Within r²SCAN+rVV10, RbInTe2 in I4/mcm is found to have a modulus of rigidity (G) of 13 GPa and an E-modulus of 33 GPa.
Within DFT (r2SCAN), cubic perovskite barium bismuthate is found to have a calculated bandgap energy of 0.00 eV.